| formula | system | theory | remark | polarization estimated from nominal ionic charges [μC/cm²] |
|---|---|---|---|---|
| Ruddlesden-Popper Sr2TiO4 in which La occupies 1 of the Sr sites and Sc occupies 1 of the Ti sites in each 4-formula-unit cell | lowest arrangement found, stress-free, space group P1, the ideal Ruddlesden-Popper cell's axes a ≤ b | DFT (PBEsol) | not checked against measurements; the cell is polar, so this may be a frozen ferroelectric's response; includes local shifts around the defects | 4.3 |